{"formula": "monoclinic Ga2Te2S3", "sg": "C2/m, #12", "xc": "DFT-LDA", "remark": "doubtful: the cell and its end members may not have kept one structure", "energy of mixing from Ga2Te5 and Ga2S5 in the C2/m structure [meV/atom]": -9.017}